First-principles data

Task: estimate the DFT (r2SCAN) result for ZrSi2O6 in C222 (at 6 GPa).
Answer: lattice parameter a 5.091 Å, cell length b 9.600 Å, unit cell dimension c 5.913 Å, volumetric mass density 2.797 g/cm³, ⟨dNN⟩ 1.633 Å and min. O–1NN distance 1.591 Å

Q: What does DFT (PBE) give for rhombohedral CrFeLuO4 in R3m?
A: The lattice parameter a is 3.439 Å, the unit cell dimension c is 25.17 Å, the volumetric mass density is 6.700 g/cm³ and the ⟨dNN⟩ is 2.016 Å.